DFT results

Compound & Space group & Case & Method & Remark & Result \\
\hline
gas-phase dissociative electron attachment e⁻ + BH2Me → BH2 + CH3⁻ & - & - & PBE0-D3(BJ)//ωB97X-D3(BJ) & not checked against measurements & thermodynamic energy threshold E$_{thr}$ at 0 K 4.49 eV \\
a-In–Ga–Zn–O with cation ratio In:Ga:Zn = 5:1:6 & - & O atom (neighbours Zn at 2.06 Å (which has 4 O), In at 2.09 Å (4 O), In at 2.12 Å (5 O); 2.04 Å from the defect) at an O vacancy (charge +2; the missing O was bonded to 4 In; nearest metals In at 1.8 Å, In at 2.2 Å, In at 2.2 Å, In at 2.8 Å and In at 3.6 Å), 1 eV smearing, energy calibration from the experimental ZnO peak position & r2SCAN with a full core hole & such values missed their lab check; a learned potential made the glass; includes a lasting rearrangement of the glass & O K-edge onset energy (σ = 0.25 Mb) 530.48 eV; center of gravity of the O K-edge absorption from 528 to 548 eV 538.14 eV; position of the 1st of 3 absorption peaks at the O K edge 532.7 eV; hν at the 2nd of 3 O K-edge absorption maxima 538.2 eV; energy of the 3rd of 3 peaks in the O K-edge XAS spectrum 542.7 eV \\
decomposition of the ZnCl adsorbate to Zn and Cl adatoms on nickel (111) & - & - & harmonic transition-state theory on optB88-vdW//rev-vdW-DF2 & the same calculation in rev-vdW-DF2 missed its lab check on barriers & log10 k$_{f}$(200 °C) in s⁻¹ 10.1; log10 k$_{f}$(300 °C) in s⁻¹ 10.4; log10 k$_{f}$(400 °C) in s⁻¹ 10.6; common logarithm of the rate constant of the back reaction in s⁻¹ per site, at 300 °C and unit coverages 9.6 \\
the aqueous cleavage of the Ge-H bond of GeH(GeH3)2-H (a cluster model of germanium) by NH3 & - & 3 further explicit waters, etchant at 1 mol/L, an alternative to the lowest path found, direct path with no adduct & ωB97M-V/SMD//B3LYP-D4 & this method missed its lab check; ωB97M-V's barriers for Ge and SiGe are far above those from measured etch rates & ΔG‡(25 °C, largest rise from reactants or any earlier minimum) 177.6 kJ mol⁻¹ \\
NiBr2 & R-3m & - & r2SCAN+rVV10//rev-vdW-DF2 & not checked against measurements; open d shells are described poorly without a U & enthalpy of formation at 298 K from solid Ni and Br$_{2}$ gas at 1 bar (harmonic approximation) -0.912 eV per atom \\
isolated slab with 6 metal-atom layers built from bulk P21/c HfO$_{2}$ in the (110) orientation & - & clean surface & r2SCAN+rVV10 & not checked against measurements & surface energy γ (mean of both faces) 1.9 J m⁻²; energy above the bulk monoclinic (P21/c) polymorph 743.5 meV per cation; absolute vacuum-level difference between the two surfaces 0.00 eV \\
reaction 5/2 AlH3(N(CH3)3)(g) + 1/3 [MoF5]3(g) → Mo(s) + 5/2 AlHF2(g) + 5/2 N(CH3)3(g) + 5/2 H2(g) & - & - & RPBE//rev-vdW-DF2 & this method missed its lab check, putting depositions too far uphill & electronic energy of reaction -4.65 eV; free energy change of the reaction at 200 °C, 1 bar of each gas -8.01 eV; free energy change of the reaction at 300 °C, 1 bar of each gas -8.66 eV; free energy change of the reaction at 400 °C, 1 bar of each gas -9.29 eV \\
Ge & Fd-3m & vanadium at a substitutional germanium site at the extrinsic stacking fault on the (111) plane, defect charge +1, its bulk site taken as zero & r2SCAN (VASP) & not checked against measurements; the charge may not stay on the guest & site energy ΔE in a cubic (ABC) stacking environment, 1.2 Å from the central plane of the planar defect -0.008 eV; segregation energy in a hexagonally stacked layer 2.0 Å from the fault centre 0.024 eV; segregation energy in a hexagonally stacked layer 4.5 Å from the fault centre 0.004 eV; site energy ΔE in a cubic (ABC) stacking environment, 5.3 Å from the central plane of the planar defect -0.024 eV; site energy ΔE in a cubic (ABC) stacking environment, 8.6 Å from the central plane of the planar defect 0.007 eV \\